Simulation summary

- ZnSe/MgSSe (6.25% Se) heterostructure (substrate: ZnSe(001)): HSE06 + spin-orbit coupling conduction band step from the first layer to the second layer 0.544 eV, valence band step from the second layer to the first layer 1.480 eV, computed energy gap of the first layer 2.323 eV, computed energy gap of the second layer 4.347 eV